First-principles data

formula, system, theory, remark, quadrupole coupling C_Q of ¹⁷O [MHz], field-gradient asymmetry η
"InGaZnO4 (amorphous, low density, 4.75 g/cm³)", "O atom (neighbours Ga at 1.83 Å (which has 3 O), Zn at 1.99 Å (3 O), In at 2.13 Å (5 O); 2.75 Å from the defect) at an O vacancy holding one H (charge -1; as H on metal; the missing O was bonded to 1 In, 2 Ga and 1 Zn; nearest metals Ga at 1.9 Å, Ga at 2.2 Å, In at 2.3 Å, Ga at 2.9 Å and Zn at 3.0 Å)", r²SCAN, "such values missed their lab check; a learned potential made the glass; metals trap two of the electrons, and in HSE06 such forms are almost never as stable as charge +1", 4.50, 0.19